Computed values

Crystal  System  Theory  Remark  ¹⁷O QCC (C_Q) [MHz]  EFG asymmetry parameter η
a-InGaZnO4  O atom (bonded to 2 Ga and 1 Zn; 3.92 Å from the defect) at interstitial H (charge -1; as a hydroxyl; nearest metals Zn at 2.4 Å, Ga at 2.5 Å, Ga at 2.7 Å, Zn at 2.9 Å and Zn at 2.9 Å)  r2SCAN  such values missed their lab check; a learned potential made the glass; it may ionize in a larger cell; metals trap two of the electrons, and in HSE06 such forms are almost never as stable as charge +1  4.49  0.65